crystal & space group & theory & G [GPa] & Young's modulus E [GPa] \\
\hline
trigonal MnPdTeO$_{6}$ & P312, trigonal & r²SCAN+U & 74 & 190 \\